In2SiSTe2 [P3m1] by hybrid DFT (HSE06) => density of states within about 0.2 eV of the Fermi level 0.156 states/eV per atom, shear modulus (Hill average) 12.64 GPa, Young's modulus (Hill average) 32.44 GPa, elastic constant C11 73.96 GPa, elastic constant C12 23.87 GPa, elastic constant C13 23.25 GPa
ZrHfRu2 [Fm-3m] by HISS => density of states within about 0.2 eV of the Fermi level 0.146 states/eV per atom
LiCo2P2 [I4/mmm] by hybrid DFT (HSE06) => density of states within about 0.2 eV of the Fermi level 0.177 states/eV per atom, shear modulus (Hill average) 95.30 GPa, Young's modulus (Hill average) 239.0 GPa, elastic constant C11 304.1 GPa, elastic constant C12 90.74 GPa, elastic constant C13 85.65 GPa
Mn2Ge [P63/mmc], (0001)-plane biaxial strain: -0.5% by OFR2 => density of states within about 0.2 eV of the Fermi level 0.733 states/eV per atom, spin polarisation near the Fermi level -14.23 %, largest spin moment on one atom 2.628 μB, energy relative to the unstrained cell 1.074 meV/atom, mean in-plane stress, positive in tension -2.292 GPa
TiIrCo4 [F-43m] by DFT (r2SCAN) (remark: doubtful) => density of states within about 0.2 eV of the Fermi level 0.815 states/eV per atom, spin polarisation near the Fermi level -33.45 %, largest spin moment on one atom 1.888 μB
Pt5AlSi [P4/mmm] by r²SCAN+SOC => density of states within about 0.2 eV of the Fermi level 0.431 states/eV per atom
TiRhCu2 [P4/nmm] by DFT-LDA => density of states within about 0.2 eV of the Fermi level 0.663 states/eV per atom
CoNi3Fe2 [P2/m] by DFT (PBEsol) => density of states within about 0.2 eV of the Fermi level 0.751 states/eV per atom, spin polarisation near the Fermi level -53.48 %, shear modulus (Hill average) 108.2 GPa, Young's modulus (Hill average) 279.1 GPa, largest spin moment on one atom 2.610 μB, Poisson's ratio (Hill average) 0.290
delafossite PdCoO2 [R-3m], [11-20]–[0001] shear strain: +3.6% by OFR2 => density of states within about 0.2 eV of the Fermi level 0.166 states/eV per atom, mean Fermi velocity 5.116 10⁵ m/s
AgCu2SbTe4 [I-42m], under 6 GPa pressure by DFT (PBEsol) => density of states within about 0.2 eV of the Fermi level 0.193 states/eV per atom
ZrPt8 [I4/mmm], at the lattice parameters of WPt8 by DFT (PBEsol) => density of states within about 0.2 eV of the Fermi level 0.878 states/eV per atom
TaSe2 [R-3m], +1.12% shear strain between [1-100] and [11-20] by HSEsol+SOC => density of states within about 0.2 eV of the Fermi level 0.473 states/eV per atom, mean Fermi velocity 5.704 10⁵ m/s
VO2 [Fm-3m] by LDA+U => density of states within about 0.2 eV of the Fermi level 0.601 states/eV per atom, mean Fermi velocity 1.959 10⁵ m/s, spin polarisation near the Fermi level 91.96 %, largest spin moment on one atom 1.260 μB
SrAg2PbGe [Imm2], at the lattice parameters of SrAg2GaGe by optB88-vdW => density of states within about 0.2 eV of the Fermi level 0.310 states/eV per atom
NbRuO4 [Cmmm] by DFT (PBEsol) => density of states within about 0.2 eV of the Fermi level 0.698 states/eV per atom, shear modulus (Hill average) 79.01 GPa, Young's modulus (Hill average) 215.0 GPa, Poisson's ratio (Hill average) 0.361, longitudinal speed of sound in a polycrystal 7.489 km/s, transverse speed of sound in a polycrystal 3.494 km/s
WMo [Cmme] by hybrid DFT (HSE06) => density of states within about 0.2 eV of the Fermi level 0.342 states/eV per atom, mean Fermi velocity 9.747 10⁵ m/s
Ba2AuIn3 [Cm], (001)-plane biaxial strain: +3% by r²SCAN+SOC => density of states within about 0.2 eV of the Fermi level 0.667 states/eV per atom, energy relative to the unstrained cell 11.16 meV/atom, mean in-plane stress, positive in tension 1.843 GPa
VMo6 [R-3m] by hybrid DFT (HSE06) => density of states within about 0.2 eV of the Fermi level 0.355 states/eV per atom
L21 VRu2Ga by r²SCAN+SOC => density of states within about 0.2 eV of the Fermi level 0.139 states/eV per atom
MoPt [Pmma], +0.5% [001] uniaxial strain by LDA (VWN) => density of states within about 0.2 eV of the Fermi level 0.745 states/eV per atom, mean Fermi velocity 3.689 10⁵ m/s
D022 NbPd3 [I4/mmm], biaxially strained by -1.5% in the (110) plane, cell otherwise fixed by optB86b-vdW => density of states within about 0.2 eV of the Fermi level 0.477 states/eV per atom, mean Fermi velocity 4.566 10⁵ m/s, energy relative to the unstrained cell 11.46 meV/atom, mean in-plane stress, positive in tension -8.227 GPa
PdPtH6 [R-3], +1.6% biaxial strain in the (10-10) plane by hybrid DFT (HSE06) => density of states within about 0.2 eV of the Fermi level 0.107 states/eV per atom, energy relative to the unstrained cell 0.921 meV/atom, mean in-plane stress, positive in tension 1.056 GPa
BaPt2Cu4 [I4/mmm] by DFT-LDA => density of states within about 0.2 eV of the Fermi level 0.389 states/eV per atom
HfV5 [Cmmm] by DFT (r2SCAN) => density of states within about 0.2 eV of the Fermi level 1.591 states/eV per atom, Drude plasma energy (mean over directions) 5.111 eV, resistivity times mean free path, ρλ (mean over directions) 6.122 10⁻¹⁶ Ω m²